[DFT-r2SCAN] NaPr₂OsO₆ (P2₁/c): Bader partial charge averaged over Na sites = 0.86 e, Bader partial charge averaged over Pr sites = 2.23 e, Bader partial charge averaged over Os sites = 2.28 e, Bader partial charge averaged over O sites = -1.27 e
[DFT-r2SCAN] In₂TiO₅ (Cmcm): Bader partial charge averaged over In sites = 1.99 e, Bader partial charge averaged over Ti sites = 2.36 e, Bader partial charge averaged over O sites = -1.27 e
[DFT-r2SCAN] RhPd₅Zn₆ (Cmmm): Bader partial charge averaged over Rh sites = -0.54 e, Bader partial charge averaged over Pd sites = -0.46 e, Bader partial charge averaged over Zn sites = 0.48 e
[DFT-r2SCAN] MnNi₄Si (C2/m): Bader partial charge averaged over Mn sites = 0.67 e, Bader partial charge averaged over Ni sites = -0.23 e, Bader partial charge averaged over Si sites = 0.25 e
[DFT-r2SCAN] Rh₄Zn₃Ga (P4/mmm): Bader partial charge averaged over Rh sites = -0.52 e, Bader partial charge averaged over Zn sites = 0.48 e, Bader partial charge averaged over Ga sites = 0.64 e
[r²SCAN+rVV10] La6IrI10 (P-1): Bader partial charge averaged over La sites = 1.61 e, Bader partial charge averaged over Ir sites = -2.75 e, Bader partial charge averaged over I sites = -0.69 e
[DFT-r2SCAN] IrAsTe (P2₁/c): Bader partial charge averaged over Ir sites = -0.31 e, Bader partial charge averaged over As sites = 0.12 e, Bader partial charge averaged over Te sites = 0.19 e
[DFT-r2SCAN] BaAg₃Zn (P6₃/mmc): Bader partial charge averaged over Ba sites = 1.28 e, Bader partial charge averaged over Ag sites = -0.47 e, Bader partial charge averaged over Zn sites = 0.13 e
[DFT-r2SCAN] Mg₆RhSb₂ (P-62m): Bader partial charge averaged over Mg sites = 1.51 e, Bader partial charge averaged over Rh sites = -4.17 e, Bader partial charge averaged over Sb sites = -2.44 e
[r²SCAN+rVV10] Bi₃AlSe₆ (Cmc2₁): Bader partial charge averaged over Bi sites = 1.22 e, Bader partial charge averaged over Al sites = 2.21 e, Bader partial charge averaged over Se sites = -0.98 e
[DFT-r2SCAN] YRuIrP₂ (I-4m2): Bader partial charge averaged over Y sites = 1.75 e, Bader partial charge averaged over Ru sites = -0.21 e, Bader partial charge averaged over Ir sites = -0.69 e, Bader partial charge averaged over P sites = -0.42 e
[DFT-r2SCAN] TbFe₄Al₉Si₆ (P4₂/nmc): Bader partial charge averaged over Tb sites = 1.44 e, Bader partial charge averaged over Fe sites = -2.52 e, Bader partial charge averaged over Al sites = 1.61 e, Bader partial charge averaged over Si sites = -0.98 e
[DFT-r2SCAN] RbK₂CuF₈ (P2/m): Bader partial charge averaged over Rb sites = 0.93 e, Bader partial charge averaged over K sites = 0.91 e, Bader partial charge averaged over Cu sites = 1.81 e, Bader partial charge averaged over F sites = -0.57 e
[DFT-r2SCAN] RhCuZn₃ (Cmcm): Bader partial charge averaged over Rh sites = -0.67 e, Bader partial charge averaged over Cu sites = 0.00 e, Bader partial charge averaged over Zn sites = 0.22 e
[DFT-r2SCAN] Ti₄SnGeN₂ (P-6m2): Bader partial charge averaged over Ti sites = 1.47 e, Bader partial charge averaged over Sn sites = -0.93 e, Bader partial charge averaged over Ge sites = -1.09 e, Bader partial charge averaged over N sites = -1.92 e
[DFT-r2SCAN] ScGaS₂ (P6₃/mmc): Bader partial charge averaged over Sc sites = 1.85 e, Bader partial charge averaged over Ga sites = 0.66 e, Bader partial charge averaged over S sites = -1.26 e
[DFT-r2SCAN] Cu₁₃CrGe₃S₁₆ (P-43n): Bader partial charge averaged over Cu sites = 0.58 e, Bader partial charge averaged over Cr sites = 1.20 e, Bader partial charge averaged over Ge sites = 1.35 e, Bader partial charge averaged over S sites = -0.80 e
[DFT-r2SCAN] Sr₂Cu₄GaSi₃ (P-4m2): Bader partial charge averaged over Sr sites = 1.35 e, Bader partial charge averaged over Cu sites = -0.39 e, Bader partial charge averaged over Ga sites = 0.01 e, Bader partial charge averaged over Si sites = -0.39 e
[DFT-r2SCAN] Sr₂Ir₃AgSn₄ (P-4m2): Bader partial charge averaged over Sr sites = 1.43 e, Bader partial charge averaged over Ir sites = -1.37 e, Bader partial charge averaged over Ag sites = -0.34 e, Bader partial charge averaged over Sn sites = 0.40 e
[DFT-r2SCAN] SrAl₃CmO₇ (Cmm2): Bader partial charge averaged over Sr sites = 1.65 e, Bader partial charge averaged over Al sites = 2.55 e, Bader partial charge averaged over Cm sites = 2.19 e, Bader partial charge averaged over O sites = -1.64 e
[r²SCAN+U] Fe₂AlO₄ (I-4m2): Bader partial charge averaged over Fe sites = 1.72 e, Bader partial charge averaged over Al sites = 2.56 e, Bader partial charge averaged over O sites = -1.50 e
[r²SCAN+rVV10] ZrAtBr₃ (Cc): Bader partial charge averaged over Zr sites = 2.13 e, Bader partial charge averaged over At sites = -0.36 e, Bader partial charge averaged over Br sites = -0.59 e
[r²SCAN+rVV10] KBePuSe₃ (P2₁/m): Bader partial charge averaged over K sites = 0.82 e, Bader partial charge averaged over Be sites = 1.63 e, Bader partial charge averaged over Pu sites = 1.72 e, Bader partial charge averaged over Se sites = -1.39 e
[DFT-r2SCAN] SrCu3Ga2 (Cmcm): Bader partial charge averaged over Sr sites = 1.37 e, Bader partial charge averaged over Cu sites = -0.40 e, Bader partial charge averaged over Ga sites = -0.08 e